Calculated properties

[DFT (r2SCAN)] inverse spinel In2MgO4 (Imma): ε_∞ (r2SCAN) = 3.99